First-principles data

1. amorphous Si3N4, surface groups: 4.3 NH2/nm² + 4.3 NH/nm², MoCl5 adsorbed on a full inhibitor layer of pivalic acid (bound by tBuCOOH + NH2* → C5H9O2* + NH3; 3.4 per nm²), supercell area 1.16 nm², p_gas = 10 Pa: transition-state theory on r²SCAN+rVV10 (remark: not checked against measurements; one patch of a glass that a learned potential made; the slab has a lower form; with estimated vibrations) base-10 logarithm of the equilibrium fractional coverage of the intact adsorbate at 400 °C, without reactions -9.6